{"formula": "monoclinic IGZO (InGaZnO4)", "sg": "P2/m", "case": "rhenium substitutional on gallium, Ga and Zn ordered in rows, charge +3, spin 1/2, about Cs symmetry, nucleus: In with 6 O at 2.14 to 2.38 Å, 3.74 Å from the atom with the most spin", "xc": "HSE06", "e²Qq/h of ¹¹⁵In [MHz]": 238, "asymmetry parameter of the electric-field-gradient (EFG) tensor": 0.45, "integrated spin magnetization in the atom's Voronoi volume [electrons]": 0.005, "s-orbital spin population in the atom's PAW sphere [electrons]": 0.001, "spin-up minus spin-down p occupation in the atom's PAW sphere [electrons]": 0.002, "d-projected spin magnetization within the atom's PAW sphere [electrons]": 0.002}
{"formula": "bixbyite indium(III) oxide", "sg": "Ia-3", "case": "cobalt substitutional on indium, charge 0, spin 2, on the In site with 6 O at a mean 2.18 Å, about S6 symmetry, nucleus: In with 6 O at 2.17 to 2.19 Å, 5.07 Å from the atom with the most spin, mean of 6 alike", "xc": "PBEsol on HSE06 geometries", "e²Qq/h of ¹¹⁵In [MHz]": 148, "integrated spin magnetization in the atom's Voronoi volume [electrons]": 0.000}